Simulation summary

Formula	Symmetry	Case	Functional	Bulk value of the shortest Cr bond length [Å]	Lowdin charge of Cr, bulk [e]
cubic Nb	Im3̄m, cubic	Cr solute substituting for Nb at the edge dislocation with Burgers vector 1/2⟨111⟩, Burgers vector b = 1/2⟨111⟩, ξ = ⟨112⟩, glide on (110), linear defect density of 1 per 8.0 Å	DFT-PBEsol	2.75	0.34